Computed values

[ωB97M-V/C-PCM//B3LYP-D4] wet-etch step in which aqueous OH⁻ breaks the Al-P bond of the AlP cluster model AlCl2(H2O)-PH2, hydrolytic alternative pathway (not the lowest found), 3 added explicit waters, etchant concentration 1 M (remark: this method missed its lab check; the metal has fewer neighbors than in many solids, so may react far more easily than its film; the metal may hold too few waters; ωB97M-V's barriers on metals are below measured ones): Δ‡G at 25 °C (greatest increase from the reactants or any preceding local minimum) = 46.1 kJ/mol
[ωB97M-V/C-PCM//B3LYP-D4] aqueous cleavage of the Ga-O bond of [Ga(OH)3-OSi(OH)3]⁻ (a cluster model of a silicate of Ga) by H2O2 (keeping its O-O bond), pathway other than the lowest located, new ligand first coordinates at the metal center, 3 additional waters treated explicitly, 1 molar etchant (remark: this method missed its lab check; the metal has fewer neighbors than in many solids, so may react far more easily than its film; the metal may hold too few waters; ωB97M-V's barriers on metals are below measured ones; forms with a further bridge, which can be much lower, were left out): Δ‡G at 25 °C (greatest increase from the reactants or any preceding local minimum) = 75.2 kJ/mol
[r²SCAN-D4/SMD//B3LYP-D4] the aqueous oxidation of the Si-H bond of Si-H at a corner of a ten-atom cage cut from silicon and capped with H, as on a (111) face (a cluster model of silicon) by ClO⁻, 3 further explicit waters, etchant at 1 mol/L, multistep oxidation (remark: this method missed its lab check; only the oxidant's O transfer was searched, and its Cl transfer may be much faster): Δ‡G at 25 °C (greatest increase from the reactants or any preceding local minimum) = 55.4 kJ/mol, log10 of the Eyring rate constant per bond (s⁻¹) at 25 °C and 1 M etchant = 3.1
[ωB97M-V/SMD//B3LYP-D4] aqueous cleavage of the Si-H bond of Si(OH)-H on an edge of a ten-atom cage cut from silicon and capped with H, as on a (100) face (a cluster model of silicon) by HF2⁻ with NH4⁺, 3 additional explicit water molecules, 1 M preassociated etchant, direct pathway without adduct formation (remark: this method missed its lab check): Δ‡G at 25 °C (greatest increase from the reactants or any preceding local minimum) = 94.9 kJ/mol, common logarithm of the transition-state theory (TST) rate per bond per second with 1 molar pre-associated etchant at 25 °C = -3.8